Simulation summary

compound; symmetry; system; functional; remark; result
non-crystalline Ga-Zn oxide of metal composition Ga:Zn = 1:5; -; "O atom (bonded to 1 Ga and 2 Zn; 3.77 Å from the defect) at an O vacancy holding one H (charge -1; as H on metal; the missing O was bonded to 1 Ga and 3 Zn; nearest metals Ga at 1.6 Å, Zn at 1.8 Å, Zn at 2.1 Å, Zn at 2.7 Å and Ga at 3.2 Å)"; LAK on r2SCAN geometries; "such values missed their lab check; a learned potential made the glass; metals trap two of the electrons, and in HSE06 such forms are almost never as stable as charge +1"; quadrupole coupling C_Q of ¹⁷O 4.47 MHz
cubic diamond (C); -; substitutional Zn dopant (Zn(C)), overall spin moment 1 μB when the defect charge is -1, 0 μB when it is -2; DFT (r2SCAN); such values missed their lab check; emission width at 0 K (electron capture at charge -1) 0.22 eV
polar orthorhombic (Pca21) ZrO2 with La on 6.25% of the cation sites and compensating vacancies on 1.56% of the O sites; -; clamped to the polar phase's (001) plane at -1% biaxial strain, in its own lowest orientation, one quasi-random Zr30La2O63 cell; r2SCAN+rVV10; -; "effective coordination number of La 6.6; mean bond length of La 2.389 Å; effective coordination number of Zr 6.6; mean bond length of Zr 2.137 Å; effective coordination number of O 3.3; mean bond length of O 2.142 Å"
wurtzite AlN; P63mc; Ca on Al's site next to Ga on Al's site, charge +1, spin 1, about C1 symmetry, nucleus: Al with 4 N at 1.86 to 1.91 Å, 5.27 Å from the atom with the most spin; DD-PBE0 on HSE06 geometries; -; "quadrupole coupling eQVzz/h of ²⁷Al 6.57 MHz; net spin on the atom (in its Voronoi cell) -0.004 electrons"
beta-Si3N4; P63/m; B on Si's site next to Mg on Si's site, charge -2, spin 1/2, about Cs symmetry, nucleus: Si with 4 N at 1.72 to 1.74 Å, 3.36 Å from the atom with the most spin, mean of 2 alike; PBEsol on HSE06 geometries; the isotropic part lacks core polarization; "isotropic ²⁹Si hyperfine coupling a 2.43 MHz; axial ²⁹Si hyperfine coupling b (A∥ = a + 2b) -0.44 MHz"
monoclinic (P21/c) Hf0.5Zr0.5O2 with Ga on 9.38% of the cation sites and V on 9.38% of the cation sites; -; stress-free, one quasi-random Hf13Zr13Ga3V3O64 cell; HSE06 on r2SCAN+rVV10 geometries; not checked against measurements; "highest filled level relative to the polar Pca21 phase's (aligned at the anions) 0.11 eV; lowest empty level relative to the polar Pca21 phase's (aligned at the anions) 0.32 eV"
CH3OH adsorbed on Rh(211) precovered with 9.4 CO per nm²; -; 1.07 nm² cell; optB88-vdW//rev-vdW-DF2; the same calculation in rev-vdW-DF2 missed its lab check on clean surfaces; "adsorption energy (negative if bound) -0.74 eV; change in adsorption energy from the clean surface (positive if weaker) 0.12 eV"
2H-MoS₂; P6₃/mmc, #194; I substituting for S (I(S)); hybrid DFT (HSE06); this method missed its lab check; transition level below conduction band (+1/0) 0.42 eV
hydroxylated α-cristobalite SiO₂(101) (single silanols, 4.9 OH/nm²); -; "reaction O-AlMeCl* + H → O-AlCl* + CH4 (ligand's removal by a hydrogen atom; following O-H* + AlMe2Cl → O-AlMeCl* + CH4; the grafted Al is bonded to one O and one OH of the surface), 1.63 nm² supercell"; HSE06-D3(BJ)//r2SCAN+rVV10; -; "calculated gap of the thin slab with its surface states (before the step) 6.39 eV; highest occupied level of the slab (before the step, relative to vacuum) -7.99 eV; lowest unoccupied level of the slab (before the step, relative to vacuum) -1.60 eV; calculated gap of the thin slab with its surface states (at the transition state) 2.10 eV; calculated gap of the thin slab with its surface states (after the step, with any gaseous product gone) 2.74 eV; highest occupied level of the slab (after the step, with any gaseous product gone, relative to vacuum) -5.38 eV"
the first transition state in the aqueous cleavage of the Si-Si bond of Si(OH)3-Si(OH)3 (a cluster model of silicon) by HF; -; "3 further explicit waters, etchant at 1 mol/L, associative path; at this point: Si-F forms"; B3LYP-D4/C-PCM; -; "Si-Si distance (bond to the leaving group) 2.335 Å; magnitude of the imaginary frequency 122 cm-1; Si-F distance (forming bond) 2.129 Å; angle between the forming bond and the bond to the leaving group 79 degrees"
Ga₂O₃ in the amorphous phase; -; "O atom (bonded to 3 Ga; 3.62 Å from the defect) at interstitial H (charge -1; as a hydroxyl; nearest metals Ga at 2.3 Å, Ga at 2.5 Å, Ga at 2.7 Å, Ga at 2.8 Å and Ga at 3.0 Å)"; DFT (r2SCAN); "not checked against measurements; a learned potential made the glass; metals trap two of the electrons; includes a lasting rearrangement of the glass; without the cell's charged background, about 0.2 eV higher per unit of positive charge; with the core hole its sign may differ"; "initial-state O 1s binding-energy shift (relative to its element's mean in the defect-free film) -0.28 eV; initial-state O 1s binding-energy shift (relative to the same atom without the defect) -0.25 eV"
amorphous InGaZnO_x (In/Ga/Zn molar ratio 1/1/4); -; "O atom (bonded to 4 Zn; 2.86 Å from the defect) at an O vacancy holding one H (charge -1; as H on metal; the missing O was bonded to 1 In and 2 Zn; nearest metals Zn at 1.6 Å, Zn at 1.8 Å, In at 1.8 Å, Zn at 2.8 Å and In at 2.9 Å)"; DFT (r2SCAN); "such values missed their lab check; a learned potential made the glass; metals trap two of the electrons, and in HSE06 such forms are almost never as stable as charge +1"; "quadrupole coupling C_Q of ¹⁷O -2.96 MHz; field-gradient asymmetry η 0.33"
Ru at the Cu(111)/h-BN interface (coherent, 2 BN layers); -; solute at the most open of the Cu sites, 0.66 nm² of interface per solute, matching 1:1 surface unit cells, rotated 0°, BN at 0.7% and 0.7% strain; r2SCAN+rVV10; "not checked against measurements; an idealized interface, with no sites tried inside the BN"; segregation energy from a substitutional site in bulk Cu (negative if bound) 0.24 eV
the reaction Al(dmap)Cl2* → Al(dmap)Cl* + Cl* on Al-terminated NiAl(100); -; dmap: 1-dimethylamino-2-propoxide; harmonic transition-state theory on rev-vdW-DF2; this method missed its lab check on barriers; "log10 of the forward rate constant in s⁻¹ (200 °C) 11.8; log10 of the forward rate constant in s⁻¹ (300 °C) 11.9; log10 of the forward rate constant in s⁻¹ (400 °C) 12.0; log10 of the backward rate constant in s⁻¹ (300 °C, per site at unit coverages) 10.0; log10 of the reaction probability per collision from the gas (300 °C) 0.0"
H-passivated Si(111) (initially one H per top-layer Si) with HF added at a coverage of 1.7 nm⁻²; -; recoil ejection of Si from the surface, kick along the outward normal to the Si atom and not to its ligands, which has 1 Si-Si, 2 Si-F and 1 Si-H bonds to the surface or its ligands and lies 0.65 Å below the highest atom, 1.15 nm² cell at 0 K; PBEsol on r2SCAN geometries; the same calculation in r2SCAN missed its lab check on differences between elements' cohesive energies; frozen-atom removal energy (to take neutral Si far away with every atom frozen) 15.14 eV
AlH(CH₃)₂(ad) → Al(CH₃)₂(ad) + H(ad) on Al/Sc-terminated Al₃Sc(111) precovered with 5.2 × 10¹⁴ I atoms/cm²; -; surface cell area 1.16 nm²; r2SCAN+rVV10//rev-vdW-DF2; "the same calculation in rev-vdW-DF2 missed its lab check on clean surfaces' barriers; it binds differently on the clean surface"; energy of the transition state less that on the clean surface, both relative to the gas 0.59 eV
ordered Hf₀.₅Zr₀.₅O₂; Pc, #7; La–Ti defect pair (La(Hf)–Ti(Hf)), polar orthorhombic phase, Hf and Zr in alternate (001) planes, charge 0, spin 1/2, about C1 symmetry, nucleus: O with 1 Hf at 2.13 Å, 1 Ti at 2.16 Å, 1 O at 2.23 Å and 1 Zr at 2.26 Å, with the most spin; DD-PBE0 on HSE06 geometries; a lower, rearranged state exists; "isotropic ¹⁷O hyperfine coupling a -57.4 MHz; axial ¹⁷O hyperfine coupling b (A∥ = a + 2b) -95.3 MHz; quadrupole coupling eQVzz/h of ¹⁷O -9.20 MHz; net spin on the atom (in its Voronoi cell) 0.606 electrons"
a-HfO₂, initially bare, after adding HBr at 5.0 nm⁻²; -; recoil ejection of H2O from the surface, H₂O with 1 O-Hf bond to the surface given 4.162 eV of translational energy straight out along the normal, its O starting 3.60 Å under the highest atom, single run in a 1.19 nm² cell at 0 K; r2SCAN molecular dynamics; "may be off, as the trajectory didn't conserve energy well; a learned potential made the glass"; "magnetic moment within the H2O's atomic spheres (at 146.87 fs) 0.00 μB; magnetic moment within the H2O's atomic spheres (at 177.6 fs) 0.00 μB; magnetic moment within the H2O's atomic spheres (at 207.6 fs) 0.00 μB; magnetic moment within the H2O's atomic spheres (at 236.1 fs) 0.00 μB"
ordered Ga₀.₇₅Al₀.₂₅P; P4̄3m, #215; Au substituting for Ga (Au(Ga)), ordered alloy; DD-RSH-CAM; -; "highest stable charge 1 e; lowest stable charge -2 e"
alpha-Al2O3; R-3c; Cl on O's site next to Si on Al's site, charge -1, spin 1/2, about C1 symmetry, nucleus: Al with 6 O at 1.87 to 2.21 Å, 2.48 Å from the atom with the most spin; PBEsol on HSE06 geometries; the isotropic part lacks core polarization; "isotropic ²⁷Al hyperfine coupling a 111 MHz; axial ²⁷Al hyperfine coupling b (A∥ = a + 2b) 5.61 MHz"
amorphous SiO₂ (OH/Si = 1/6, modeled as Si₃₆O₇₅H₆); -; reaction Si-O + H2S → Si-SH + H-O of one molecule with one Si-O bond, site selected for a low-lying product state, Si–O distance 1.61 Å, first shell of 4 O for the attacked Si and 2 Si for the leaving O, Si–O–Si = 141°; rev-vdW-DF2 on r2SCAN+rVV10 geometries; "the same calculation in r2SCAN+rVV10 missed its lab check on reaction energies; the glass is a bond-switching model"; reaction energy (from the free gas and the empty glass, negative if favourable) 0.04 eV
W(100) without adsorbates; -; one impact of a neutral 8 eV He atom, normal incidence, impact line 1.87 Å from a top W atom and 0.60 Å from another W atom 1.5 Å below the top, slab at 0 K; r2SCAN molecular dynamics; one trajectory, not a mean; "greatest depth of the He (below the host's highest atom, negative above it) 0.41 Å; closest approach of the projectile to any W atom 1.41 Å; greatest recoil energy of any of the slab's W atoms 0.33 eV"
gas-phase dissociation Mg(NEtMe)2 → Mg(NEtMe) + NEtMe; -; -; r2SCAN-D4//ωB97X-D3(BJ); not checked against measurements; bond dissociation energy at 0 K 2.71 eV
TaSi₂; P6₂22, #180; freestanding (0001) thin film (t = 0.87 nm), 4-atomic-layer film with current flowing along [101̄0] at 300 K; DFT (r2SCAN); not checked against measurements; "ballistic conductance per width 5.85 G₀/nm; ballistic conductance per cross-sectional area 0.518 ×10¹⁵ S/m²; ratio to the bulk's ballistic conductance per area 1.46; ratio to the bulk's conductivity (at the same constant relaxation time) 1.16"
1L SnSiSSe (SnS-type, top Si/Se, bottom Sn/S); -; clamped-lattice coherent switching, path coordinate s taken over all atoms; r2SCAN+rVV10; not checked against measurements; "polar displacement of the metals along the armchair axis at s = 1.87 Å -0.38 Å; polar displacement of the metals along the armchair axis at s = 2.09 Å -0.50 Å; polar displacement of the metals along the armchair axis at s = 2.29 Å -0.63 Å"
pristine wurtzite ZnO(101̄0); -; reaction N2H4 → NHNH2* + H* (dissociative adsorption), 1.34 nm² surface cell; RPBE//r2SCAN+rVV10; "r2SCAN+rVV10 missed its lab check on barriers; a lower path may exist"; "activation barrier (from the adsorbed state) 0.65 eV; transition-state energy (relative to the separated reactants) -0.44 eV; reverse barrier 0.51 eV"
the aqueous cleavage of the W-N bond of WO2(OH)-NHWO2OH (a cluster model of the oxidised surface of a nitride of W) by HCl; -; 3 further explicit waters, etchant at 1 mol/L, its parts already together, a path on which the metal first binds the new group; ωB97M-V/SMD//B3LYP-D4; "this method missed its lab check; includes the metal's uptake of water; the metal may hold too few waters; forms with a further bridge, which can be much lower, were left out"; "Gibbs energy of the reactant complex relative to the separated reactants (25 °C) -50.3 kJ/mol; Gibbs energy of the first transition state relative to the separated reactants (W-Cl forms, 25 °C) -30.1 kJ/mol; Gibbs energy of the intermediate relative to the separated reactants (with the bond whole and a new group other than water on the metal, 25 °C) -61.8 kJ/mol; Gibbs energy of the second transition state relative to the separated reactants (W-N breaks, 25 °C) -32.4 kJ/mol; Gibbs energy of the product complex relative to the separated reactants (25 °C) -104.7 kJ/mol"
non-crystalline In-Ga oxide of metal composition In:Ga = 2:1; -; hydroxyl's O at interstitial H (charge +1); r2SCAN ΔSCF; "a learned potential made the glass; some sites include a lasting rearrangement of the glass"; scatter (1σ) of the core-level O 1s binding-energy shift (over 33 sites) 0.32 eV
B-substituted GaP (F-43m, 3.12% B occupancy on the Ga site, 7.7×10²⁰ cm⁻³); -; periodically repeated neutral dopants, lattice constants fixed at the undoped r2SCAN values, no SOC; DFT (r2SCAN); not checked against measurements; "energy of the conduction valley at L relative to the band edge (undoped host) 0.184 eV; change on doping in the energy of the conduction valley at L relative to the band edge -0.020 eV; energy of the conduction valley at Γ relative to the band edge (undoped host) 0.486 eV; change on doping in the energy of the conduction valley at Γ relative to the band edge 0.021 eV"
gas-phase dissociative electron attachment e⁻ + Mo(allyl)2 → Mo(allyl) + allyl⁻; -; -; CCSD(T)//ωB97X-D3(BJ); "not checked against measurements; a ground state's spin is unsure"; thermochemical threshold energy at 0 K 2.81 eV
the aqueous cleavage of the Sn-O bond of Sn(CH3)2(OH)-OSn(OH)2CH3 (a cluster model of a tin-oxo resist) by F⁻; -; 3 further explicit waters, etchant at 1 mol/L, a path on which the metal first binds the new group; PBE0-D3(BJ)/SMD//B3LYP-D4; "this method missed its lab check; rough, as its top isn't a saddle; the metal has fewer neighbors than in many solids, so may react far more easily than its film; the metal may hold too few waters; ωB97M-V's barriers on metals are below measured ones; forms with a further bridge, which can be much lower, were left out"; "Gibbs energy barrier at 25 °C (largest rise from the reactants or any minimum reached first) 31.2 kJ/mol; log10 of the Eyring rate per bond in s⁻¹ (25 °C, 1 mol/L of etchant) 7.3"
zinc blende AlN with Li on 12.5% of the cation sites and Si on 25% of the cation sites; -; stress-free, one quasi-random Al30Si12Li6N48 cell; HSE06 on r2SCAN+rVV10 geometries; this method missed its lab check; calculated band gap (counting any defect levels) 2.21 eV